Computed values

Within transition-state theory with Eckart tunneling on ωB97M-V//ωB97X-D3(BJ), the gas-phase insertion reaction of SiHCl with SiH₂Cl₂ giving SiH₂ClSiHCl₂ (remark: this method missed its lab check on rates; overstated, as the saddle lies below the reactants; may be far slower at low pressure) is found to have a log10 k_HPL at 100 °C (k in cm³/molecule/s) of -15.2, a log10 k_HPL at 200 °C (k in cm³/molecule/s) of -15.0, a log10 k_HPL at 300 °C (k in cm³/molecule/s) of -14.9 and a log10 k_HPL at 400 °C (k in cm³/molecule/s) of -14.7.

the gas-phase conversion of MoO₂(CH₃O)Cl to MoO₂(CH₃O)₂ via protonolysis by CH₃OH with release of HCl was studied in transition-state theory with Eckart tunneling on PW6B95-D3(BJ)//ωB97X-D3(BJ) (remark: the same calculation in ωB97M-V missed its lab check on rates), where its log10 k_HPL at 100 °C (k in cm³/molecule/s) equals -19.2, its log10 k_HPL at 200 °C (k in cm³/molecule/s) equals -18.3, its log10 k_HPL at 300 °C (k in cm³/molecule/s) equals -17.6 and its log10 k_HPL at 400 °C (k in cm³/molecule/s) equals -17.1.

Within transition-state theory with Eckart tunneling on PBE0-D3(BJ)//ωB97X-D3(BJ), the gas-phase conversion of WOCl₄ to WO(CH₃S)Cl₃ via protonolysis by CH₃SH with release of HCl (remark: the same calculation in ωB97M-V missed its lab check on rates) is found to have a log10 k_HPL at 100 °C (k in cm³/molecule/s) of -15.5, a log10 k_HPL at 200 °C (k in cm³/molecule/s) of -15.2, a log10 k_HPL at 300 °C (k in cm³/molecule/s) of -15.0 and a log10 k_HPL at 400 °C (k in cm³/molecule/s) of -14.9.

the gas-phase addition VOCl3 + SiH2Cl2 → V(SiH2ClO)Cl4 was studied in transition-state theory with Eckart tunneling on ωB97M-V//ωB97X-D3(BJ) (remark: not checked against measurements; may be far slower at low pressure), where its log10 k_HPL at 100 °C (k in cm³/molecule/s) equals -32.8, its log10 k_HPL at 200 °C (k in cm³/molecule/s) equals -29.1, its log10 k_HPL at 300 °C (k in cm³/molecule/s) equals -26.6 and its log10 k_HPL at 400 °C (k in cm³/molecule/s) equals -24.8.

the gas-phase oxidative addition RhCp(CO) + H2S → RhHCp(SH)(CO) was studied in transition-state theory with Eckart tunneling on CCSD(T)//ωB97X-D3(BJ) (remark: the same calculation in ωB97M-V missed its lab check on rates; in ωB97M-V at 300 °C it's limited by collisions, so only an upper bound; overstated, as the saddle lies below the reactants; may be far slower at low pressure; its basis overbinds saddles with such heavy atoms, so the barrier is probably too low), where its log10 k_HPL at 100 °C (k in cm³/molecule/s) equals -9.4, its log10 k_HPL at 200 °C (k in cm³/molecule/s) equals -9.3, its log10 k_HPL at 300 °C (k in cm³/molecule/s) equals -9.3 and its log10 k_HPL at 400 °C (k in cm³/molecule/s) equals -9.3.

the ligand redistribution between SiH₂Br₂ and SiH₄ in the gas phase, giving 2 SiH₃Br was studied in transition-state theory with Eckart tunneling on r2SCAN-D4//ωB97X-D3(BJ) (remark: not checked against measurements), where its log10 k_HPL at 100 °C (k in cm³/molecule/s) equals -35.6, its log10 k_HPL at 200 °C (k in cm³/molecule/s) equals -30.8, its log10 k_HPL at 300 °C (k in cm³/molecule/s) equals -27.5 and its log10 k_HPL at 400 °C (k in cm³/molecule/s) equals -25.3.

Within transition-state theory with Eckart tunneling on PBE0-D3(BJ)//ωB97X-D3(BJ), the gas-phase reaction Hf(MeCp)2(CH3)2 + Si(O)(OSiH3)2 → Hf(OSi(OSiH3)2(cyclo[C(CH3)CHCHCHCH]))(MeCp)(CH3)2 (second reactant: a molecular model of a silanone, which is an Si=O; surface modeled: silica) (remark: not checked against measurements; a lower saddle may exist) is found to have a log10 k_HPL at 100 °C (k in cm³/molecule/s) of -21.3, a log10 k_HPL at 200 °C (k in cm³/molecule/s) of -20.6, a log10 k_HPL at 300 °C (k in cm³/molecule/s) of -20.1 and a log10 k_HPL at 400 °C (k in cm³/molecule/s) of -19.7.

Within transition-state theory with Eckart tunneling on ωB97M-V//ωB97X-D3(BJ), the gas-phase abstraction IrH(CO)4 + O → Ir(CO)4 + OH (remark: not checked against measurements; overstated, as the saddle lies below the reactants; strong spin-orbit coupling is left out) is found to have a log10 k_HPL at 100 °C (k in cm³/molecule/s) of -11.3, a log10 k_HPL at 200 °C (k in cm³/molecule/s) of -11.3, a log10 k_HPL at 300 °C (k in cm³/molecule/s) of -11.3 and a log10 k_HPL at 400 °C (k in cm³/molecule/s) of -11.3.

the gas-phase protolysis RuCp2 + CH3CH2OH → Ru(CH3CH2O)Cp + CpH was studied in transition-state theory with Eckart tunneling on r2SCAN-D4//ωB97X-D3(BJ) (remark: the same calculation in ωB97M-V missed its lab check on rates), where its log10 k_HPL at 100 °C (k in cm³/molecule/s) equals -39.8, its log10 k_HPL at 200 °C (k in cm³/molecule/s) equals -33.0, its log10 k_HPL at 300 °C (k in cm³/molecule/s) equals -29.1 and its log10 k_HPL at 400 °C (k in cm³/molecule/s) equals -26.8.

the ligand redistribution AlHCl₂(g) + SiH₄(g) → AlH₂Cl(g) + SiH₃Cl(g) was studied in transition-state theory with Eckart tunneling on PW6B95-D3(BJ)//ωB97X-D3(BJ) (remark: not checked against measurements), where its log10 k_HPL at 100 °C (k in cm³/molecule/s) equals -23.1, its log10 k_HPL at 200 °C (k in cm³/molecule/s) equals -21.0, its log10 k_HPL at 300 °C (k in cm³/molecule/s) equals -19.5 and its log10 k_HPL at 400 °C (k in cm³/molecule/s) equals -18.5.

the ligand redistribution SiH₂I₂(g) + SnCl₄(g) → SiHClI₂(g) + SnHCl₃(g) was studied in transition-state theory with Eckart tunneling on ωB97M-V//ωB97X-D3(BJ) (remark: not checked against measurements), where its log10 k_HPL at 100 °C (k in cm³/molecule/s) equals -33.3, its log10 k_HPL at 200 °C (k in cm³/molecule/s) equals -29.6, its log10 k_HPL at 300 °C (k in cm³/molecule/s) equals -27.2 and its log10 k_HPL at 400 °C (k in cm³/molecule/s) equals -25.4.

the gas-phase protolysis TaH2Cp2F + HF → TaHCp2F2 + H2 was studied in transition-state theory with Eckart tunneling on PBE0-D3(BJ)//ωB97X-D3(BJ) (remark: the same calculation in ωB97M-V missed its lab check on rates), where its log10 k_HPL at 100 °C (k in cm³/molecule/s) equals -20.5, its log10 k_HPL at 200 °C (k in cm³/molecule/s) equals -18.9, its log10 k_HPL at 300 °C (k in cm³/molecule/s) equals -17.9 and its log10 k_HPL at 400 °C (k in cm³/molecule/s) equals -17.1.